Task: estimate the RPBE against the same mixture relaxed again result for Sc2Ir5AlB2 in P4/mbm (compare: mixture).
Answer: ΔE_RPBE vs. competing-phase mixture -72 meV per atom

Q: What does HSE06 give for Fe3Sc5O12 (iron scandium oxide) in P-6m2?
A: The theoretical lowest direct bandgap is 3.25 eV.

Task: estimate the HSE06 result for KAuO2 (potassium gold oxide) in P21/c.
Answer: theoretical lowest direct bandgap 2.83 eV

Task: estimate the diffusion Monte Carlo on cohesion (with LDA's fixed nodes, against r2SCAN) result for seifertite (SiO2).
Answer: cohesive energy correction ΔE_coh from diffusion quantum Monte Carlo 0.03 eV/atom

Q: What does r2SCAN+U+rVV10 give for CoSnWO6 (cobalt tin tungsten oxide) in P-31c?
A: The formation energy from the elements is -1.8 eV/atom.

Task: estimate the r2SCAN+DMFT at 600 K with a fixed double counting, paramagnetic result for the Y-Fe-Al compound YFe4Al8 in I4/mmm (double counting: fixed, bands: r2scan, kelvin: 600).
Answer: Eg (DMFT, paramagnetic) 0.0 eV, max. long-lived local moment mz (DMFT, PM phase) 0.90 Bohr magnetons and largest unscreened (instantaneous) local moment along one axis within DMFT 1.88 Bohr magnetons

Q: What does HSE06 give for NiS (nickel sulfide) in Fm-3m?
A: The theoretical lowest direct bandgap is 2.62 eV.

Q: What does r²SCAN give for Co2NiAl4 in P4/mmm?
A: The net spin moment is 0.0 μB/atom.